Simulation summary

Calculations on the reaction Si-CH3 + CH3OH → Si-OCH3 + CH4 of one molecule with one Si-CH3 bond in organosilicate glass (SiCOH) with two methyl groups to three Si (modelled as Si27C18O45H54) (at one 1.85 Å bond picked as typical, with the attacked Si bonded to 3 O and 1 C, and the leaving C to 3 H and 1 Si at angles of 111°, 111° and 111° to the bond) with r2SCAN+rVV10 (remark: the glass is a bond-switching model) yield a ZPVE contribution to the reactant-complex energy (w.r.t. the infinitely separated molecule and glass) of 0.08 eV, a ΔE_ZPE at the TS (vs. free gas + empty glass) of -0.06 eV and a zero-point contribution to the reaction energy (referenced to the isolated molecule and the empty glass, by-product in the gas phase) of -0.02 eV. Calculations on the reaction Si-CH3 + H2O → Si-OH + CH4 of one molecule with one Si-CH3 bond in OSG network (SiCOH) of composition Si30C10O55H30 with a third as many CH3 groups as silicon atoms (1.83 Å bond selected for a low-energy activated complex, first shell of 3 O and 1 C for the attacked Si, 3 H and 1 Si for the leaving C, Si–C–neighbor angles 109°, 111°, 113°) with r2SCAN+rVV10 (remark: the glass is a bond-switching model) yield a ZPVE contribution to the reactant-complex energy (w.r.t. the infinitely separated molecule and glass) of 0.07 eV, a ΔE_ZPE at the TS (vs. free gas + empty glass) of -0.02 eV and a zero-point contribution to the reaction energy (referenced to the isolated molecule and the empty glass, by-product in the gas phase) of 0.03 eV. Calculations on the reaction Si-N + HF → Si-F + H-N of one molecule with one Si-N bond in hydrogenated amorphous silicon carbonitride (SiCN:H) with 21% H (modelled as Si46N32C26H28) (at one 1.73 Å bond picked as typical, with the attacked Si bonded to 2 N and 2 C, and the leaving N to 3 Si at angles of 121° and 122° to the bond) with r2SCAN+rVV10 (remark: the glass is a bond-switching model; this glass's gap and easiest reactions may be those of defects) yield a ZPVE contribution to the reactant-complex energy (w.r.t. the infinitely separated molecule and glass) of 0.03 eV. With r2SCAN+rVV10, we obtain for the reaction Si-O + H2O → Si-OH + H-O of one molecule with one Si-O bond in Si40O40N18C10H14 model of amorphous SiOCN with 11 at.% hydrogen (one site selected for low final-state energy, d(Si–O) = 1.67 Å, ∠Si–O–Si = 172°, attacked Si with 3 O and 1 C neighbors, leaving O with 2 Si) (remark: the glass is a bond-switching model) a ZPVE contribution to the reactant-complex energy (w.r.t. the infinitely separated molecule and glass) of 0.07 eV, a ΔE_ZPE at the TS (vs. free gas + empty glass) of 0.02 eV and a reaction-energy zero-point correction ΔZPE (free gas and pristine glass as reference) of 0.12 eV. With r2SCAN+rVV10, we obtain for the reaction Si-O + H2 → Si-H + H-O of one molecule with one Si-O bond in P2O5-SiO2 glass with an atomic ratio Si:P of 8:1 (model composition Si32P4O74) (for one 1.63 Å Si–O bond chosen for its low-energy transition state, attacked Si coordinated by 4 O, leaving O by 2 Si, Si–O–Si angle 132°) (remark: the glass is a bond-switching model) a ZPVE contribution to the reactant-complex energy (w.r.t. the infinitely separated molecule and glass) of 0.07 eV, a ΔE_ZPE at the TS (vs. free gas + empty glass) of 0.12 eV and a reaction-energy zero-point correction ΔZPE (free gas and pristine glass as reference) of 0.24 eV. Calculations on the reaction Si-H + HF → Si-F + H2 of one molecule with one Si-H bond in a-Si:H with 10 at.% H (H12Si108 model) (cleaving one typical 1.5 Å bond, attacked Si center with r_Si–H = 1.50 Å and r_Si–Si = 2.30/2.30/2.36 Å, leaving H coordinated by 1 Si) with r2SCAN+rVV10 (remark: a learned potential made the glass; some cells of the glass have a lower form) yield a ZPVE contribution to the reactant-complex energy (w.r.t. the infinitely separated molecule and glass) of 0.03 eV, a ΔE_ZPE at the TS (vs. free gas + empty glass) of -0.04 eV and a zero-point contribution to the reaction energy (referenced to the isolated molecule and the empty glass, by-product in the gas phase) of -0.12 eV. Calculations on the reaction Ti-O + NH3 → Ti-NH2 + H-O of one molecule with one Ti-O bond in TiO2 in the amorphous state (one site picked for a low-lying product, d(Ti–O) = 1.79 Å, ∠Ti–O–Ti = 138°, attacked Ti bound to 5 O, leaving O to 2 Ti) with r2SCAN+rVV10 (remark: a learned potential made the glass; other bonds change too) yield a ZPVE contribution to the reactant-complex energy (w.r.t. the infinitely separated molecule and glass) of 0.14 eV. Calculations on the reaction Si-N + H2 → Si-H + H-N of one molecule with one Si-N bond in silicon-rich amorphous SiN:H containing 13 at.% hydrogen (modeled as Si52N56H16) (single site chosen for low TS energy: bond length 1.79 Å, attacked Si bound to 2 N and 2 Si, leaving N bound to 3 Si, Si–N–Si angles of 112° and 115° to the reacting bond) with r2SCAN+rVV10 (remark: the glass is a bond-switching model) yield a ZPVE contribution to the reactant-complex energy (w.r.t. the infinitely separated molecule and glass) of 0.12 eV. Calculations on the reaction Si-O + CH3OH → Si-OCH3 + H-O of one molecule with one Si-O bond in SiO2 in the amorphous state (for one 1.63 Å Si–O bond chosen for its low-energy transition state, attacked Si coordinated by 4 O, leaving O by 2 Si, Si–O–Si angle 125°) with r2SCAN+rVV10 (remark: a learned potential made the glass) yield a ZPVE contribution to the reactant-complex energy (w.r.t. the infinitely separated molecule and glass) of 0.09 eV, a ΔE_ZPE at the TS (vs. free gas + empty glass) of -0.05 eV and a reaction-energy zero-point correction ΔZPE (free gas and pristine glass as reference) of 0.06 eV. Calculations on the reaction Si-O + HF → Si-F + H-O of one molecule with one Si-O bond in amorphous Si2N2O (at one 1.64 Å bond picked as typical, with the attacked Si bonded to 1 O and 3 N, and the leaving O to 2 Si at an angle of 122° to the bond) with r2SCAN+rVV10 (remark: a learned potential made the glass) yield a ZPVE contribution to the reactant-complex energy (w.r.t. the infinitely separated molecule and glass) of 0.08 eV. Calculations on the reaction B-O + HCl → B-Cl + H-O of one molecule with one B-O bond in borophosphosilicate glass with three B and two P to 14 Si (modelled as Si28B6P4O75) (at one 1.36 Å bond picked as typical, with the attacked B bonded to 3 O, and the leaving O to 1 B and 1 Si at an angle of 137° to the bond) with r2SCAN+rVV10 (remark: the glass is a bond-switching model) yield a ZPVE contribution to the reactant-complex energy (w.r.t. the infinitely separated molecule and glass) of 0.07 eV. Calculations on the reaction Si-C + H2O → Si-OH + H-C of one molecule with one Si-C bond in hydrogenated amorphous silicon carbonitride (SiCN:H) with 39% H (modelled as Si36N22C28H54) (at one 1.9 Å bond picked as typical, with the attacked Si bonded to 1 N and 3 C, and the leaving C to 1 H and 3 Si at angles of 104°, 110° and 121° to the bond) with r2SCAN+rVV10 (remark: the glass is a bond-switching model) yield a ZPVE contribution to the reactant-complex energy (w.r.t. the infinitely separated molecule and glass) of 0.09 eV, a ΔE_ZPE at the TS (vs. free gas + empty glass) of -0.03 eV and a reaction-energy zero-point correction ΔZPE (free gas and pristine glass as reference) of 0.09 eV.